Computed values

- atomic O adsorbed on Ru(10-15) precovered with 1.2 chd per nm², 1.69 nm² cell, chd: 1,3-cyclohexadiene: r²SCAN+rVV10//rev-vdW-DF2 (remark: the same calculation in rev-vdW-DF2 missed its lab check on clean surfaces; the clean surface's cell may differ in width) shift in adsorption energy vs. the clean surface (positive if weaker) -0.05 eV
- O2 adsorbed on Rh(211) with a precoverage of 2.8 CH2CHCH2 nm⁻², 1.07 nm² cell: RPBE//rev-vdW-DF2 (remark: the same calculation in rev-vdW-DF2 missed its lab check on clean surfaces; an adsorbed state may be short-lived; it may split as it lands) shift in adsorption energy vs. the clean surface (positive if weaker) 0.61 eV
- CH3CH2I adsorbed on Mo(110) with an Cl precoverage of 8.9 nm⁻², 1.12 nm² cell: r²SCAN+rVV10//rev-vdW-DF2 (remark: the same calculation in rev-vdW-DF2 missed its lab check on clean surfaces; it binds differently on the clean surface) shift in adsorption energy vs. the clean surface (positive if weaker) 1.18 eV